Calculated properties

KAgF3 (Pm-3m, #221) / r2SCAN+rVV10 (remark: doubtful: it includes the strain energy of another functional's geometry) / formation energy from the elements -2.09 eV/atom
RuGe (C2/m, #12) / RPA@r2SCAN (remark: doubtful: it includes the strain energy of another functional's geometry) / formation energy from the elements -0.07 eV/atom
Nb2V2Si3 (C2/m) / HSE06 / formation energy from the elements -0.44 eV/atom
HfZrNb2N4 (P3m1, #156) / rev-vdW-DF2 / formation energy from the elements -1.14 eV/atom
AgYF4 (P4/mmm) / RPA@r2SCAN / formation energy from the elements -3.27 eV/atom
Ni4AgSn (C2/m, #12) / PBEsol / formation energy from the elements 0.00 eV/atom
W2Mn4GeSi (P4/mmm) / PBEsol / formation energy from the elements -0.19 eV/atom
Ag8Ni (I4/mmm) / HSE06 / formation energy from the elements 0.10 eV/atom
Mo6AgSe8 Chevrel phase / HSE06 / formation energy from the elements -0.54 eV/atom
SrTaBiO6 (P312) / PBEsol / formation energy from the elements -2.23 eV/atom
TaSn2PtSe8 (P3m1) / BEEF-vdW (remark: doubtful: it includes the strain energy of another functional's geometry) / formation energy from the elements -0.39 eV/atom
CoAu5 (Cmmm, #65) / LDA (remark: not the ground state; doubtful: it includes the strain energy of another functional's geometry) / formation energy from the elements 0.18 eV/atom
Ti2Co3Cu (R-3m, #166) / PET-OMat-S (machine-learned potential) / formation energy from the elements -0.22 eV/atom
Cd2PbS3 (P-3m1) / HSE06 (remark: doubtful: it includes the strain energy of another functional's geometry) / formation energy from the elements -0.58 eV/atom
Hf4InGa (Cmmm, #65) / HSE06 (remark: doubtful: it includes the strain energy of another functional's geometry) / formation energy from the elements -0.28 eV/atom
Pd2Te (P63/mmc, #194) / SevenNet-l3i5 (machine-learned potential) / formation energy from the elements -0.22 eV/atom
SbS (P-3m1) / LDA / formation energy from the elements -0.25 eV/atom
Ni3PO7 (R3m, #160) / PBE+U / formation energy from the elements -1.40 eV/atom
Al2In2SbTe3 (Imm2, #44) / PBEsol / formation energy from the elements -0.19 eV/atom
In4Al2N3As3 (P3m1, #156) / r2SCAN / formation energy from the elements -0.20 eV/atom
Mn2ZrCSi (Cmcm, #63), ferromagnetic configuration / PBEsol / formation energy from the elements -0.60 eV/atom
Y3O (P6322) / r2SCAN / formation energy from the elements -1.52 eV/atom
Co3PdSe4S4 (C2/m, #12) / r2SCAN+rVV10 / formation energy from the elements -0.38 eV/atom
MoRuSi (P-6m2, #187) / MACE-MPA-0 (machine-learned potential) / formation energy from the elements -0.33 eV/atom
AuInSb (I4mm, #107) / r2SCAN / formation energy from the elements 0.10 eV/atom
Ca3Sc3Ge2TaO14 (P321, #150) / HSE06 / formation energy from the elements -3.02 eV/atom
Ta2Pt (I4/mmm, #139) / r2SCAN / formation energy from the elements -0.46 eV/atom
SnSi3Te8 (C2, #5) / HSE06 / formation energy from the elements -0.12 eV/atom
Rh10SnGe5 (Pm, #6) / PET-OMAD-S (machine-learned potential) / formation energy from the elements -0.51 eV/atom
La3Hg3Bi4 (I-43d) / MACE-MPA-0 (machine-learned potential) / formation energy from the elements -0.57 eV/atom
Hg4STe3 (P3m1, #156) / r2SCAN / formation energy from the elements -0.16 eV/atom
Al6N4PAs (P3m1, #156) / SevenNet-0 (machine-learned potential) (remark: doubtful: it relaxed to a cell whose proportions differ from the given one's by over 8%) / formation energy from the elements -0.90 eV/atom